Calculated properties

Rb₂NpO₂F₄ (C2/m, No. 12) / HSE06 / magnitude of the largest Np magnetic moment within atomic spheres: 0.81 Bohr magnetons
TiNbO₄ (Cm, No. 8) / HSE06 / magnitude of the largest Ti magnetic moment within atomic spheres: 0.60 Bohr magnetons
Ba₂SrNbO₆ (C2/m, No. 12) / HSE06 / magnitude of the largest O magnetic moment within atomic spheres: 0.28 Bohr magnetons
La₂VN₃ (Immm, No. 71) / HSE06 / magnitude of the largest V magnetic moment within atomic spheres: 0.86 Bohr magnetons / magnitude of the largest N magnetic moment within atomic spheres: 0.14 Bohr magnetons
FeSi2O6 (C2/c) / HSE06 / magnitude of the largest Fe magnetic moment within atomic spheres: 3.34 Bohr magnetons
KCoFe₂Br₈ (P1, No. 1) / HSE06 / magnitude of the largest Fe magnetic moment within atomic spheres: 3.91 Bohr magnetons / magnitude of the largest Co magnetic moment within atomic spheres: 2.64 Bohr magnetons / magnitude of the largest Br magnetic moment within atomic spheres: 0.16 Bohr magnetons
Rb₂K₃RuO₆ (C2/m, No. 12) / HSE06 / magnitude of the largest Ru magnetic moment within atomic spheres: 0.48 Bohr magnetons / magnitude of the largest O magnetic moment within atomic spheres: 0.15 Bohr magnetons
LiMnP₂O₇ (C2, No. 5) / HSE06 / magnitude of the largest Mn magnetic moment within atomic spheres: 3.32 Bohr magnetons